First-principles data

Q: What does SevenNet-0 (machine-learned potential) give for Al on the Sn site in Ag3La4Sn [I4/mmm, tetragonal] (sublattice concentration 1/4)?
A: The substitution energy is 0.9 eV.

Q: What does DFT-r2SCAN give for Ca3CuN2S [P4/mmm, tetragonal]?
A: The mean density of states in a window of roughly ±0.4 eV centred on EF is 0.296 states/eV per atom, the spin polarisation of the electronic states near the Fermi level is -73.03 % and the maximum local spin moment is 0.314 μ_B.

Task: estimate the DFT-r2SCAN result for Hf on the Nb site (next to 1 C and 5 N) in C2N6Nb3Ti5 [Pm, monoclinic] (sublattice concentration 1/6).
Answer: a 5.319 Å, unit-cell edge length b 3.068 Å, cell parameter along the c axis 10.15 Å, ⟨dNN⟩ (dopant site, 6-fold coordination) 2.206 Å and ΔV/V (per-atom volumes) 0.653 %

Task: estimate the r2SCAN+rVV10 result for a neutral O-site vacancy (6-fold site) in Ba3MoO9Y2 [P-3m1, trigonal] (30 atoms per supercell, pure elements as reference).
Answer: defect formation enthalpy ΔHf 5.4 eV

Q: What does DFT-r2SCAN give for the neutral S self-interstitial in Nb2NiS6 [C2/m, monoclinic] (supercell size: 27 atoms)?
A: The mean density of states in a window of roughly ±0.4 eV centred on EF is 0.206 states/eV per atom.

Q: What does HISS give for the Ge2O6SnZn(001) surface [C2/c, monoclinic] (10.6 Å thin film) (remark: doubtful: it includes the strain energy of another functional's geometry)?
A: The surface energy σ is 0.6 J/m2.

Q: What does BLYP give for sodium lithium carbonate [P63/mmc, hexagonal] (remark: doubtful)?
A: The hole effective mass mh* harmonically averaged over directions is 1.928 m₀.

Q: What does BEEF-vdW give for Au3In5Sb [Imm2, orthorhombic]?
A: The mean density of states in a window of roughly ±0.2 eV centred on EF is 0.369 states/eV per atom.

Q: What does DFT-PBEsol give for Mg2PdY [Cmcm, orthorhombic]?
A: The lowest optical phonon frequency at Γ (imaginary shown as negative) is 71.86 cm⁻¹.

Q: What does DFT-PBEsol give for N substituting for C (site 1 of 2) in Hf4AlC3 [P63/mmc] (4.17% N)?
A: The mean density of states in a window of roughly ±0.4 eV centred on EF is 0.229 states/eV per atom.

Q: What does r2SCAN+rVV10 give for In on the Zn site in Ca3OZn [R-3m, rhombohedral] (sublattice concentration 1/7)?
A: The mean density of states in a window of roughly ±0.4 eV centred on EF is 0.533 states/eV per atom.

Q: What does MACE-MPA-0 (machine-learned potential) give for a neutral N-site vacancy (site 2 of 2) in In6N2P3Sb [Pm, monoclinic] (24 atoms per supercell, pure elements as reference)?
A: The defect formation enthalpy ΔHf is 0.3 eV.

Q: What does DFT-r2SCAN give for the (010) surface of YTaN2O [Pmc21] (18.4 Å film)?
A: The ionisation energy is 5.3 eV.

Q: What does DFT-HSE06 give for a slab model of the (11-20) surface of Au2Bi2InSb (thickness: approx. 9 Å, indexing: ordered cell, substitution: Al for outermost In)?
A: The mean density of states in a window of roughly ±0.2 eV centred on EF is 0.381 states/eV per atom.

Task: estimate the DFT-PBEsol result for Ga on the Al site in AlAu2Sc [Fm-3m, cubic] (sublattice concentration 1/8).
Answer: mean density of states in a window of roughly ±0.4 eV centred on EF 0.408 states/eV per atom

Task: estimate the DFT-PBEsol result for Zr2N2Se [P63/mmc].
Answer: volume 15 Å³/atom